Computed values

Task: estimate the GGA-PBE result for As1 In2 N1 (space group P4/mmm) (remark: doubtful: it includes the strain energy of another functional's geometry).
Answer: energy of mixing ΔE$_{mix}$ (reference states: InN and InAs, both in space group Fm-3m) 407.9 meV per atom